compound, symmetry, functional, calculated band gap [eV]
ScGaN2, Pmn21, r²SCAN, 1.14
Fe3Ga5O12, P-6m2, HSE, 3.13
LaFeGe, P-6m2, r²SCAN, 0.00
SrBi₂NiSe₅, "Pnma, No. 62", r²SCAN, 0.87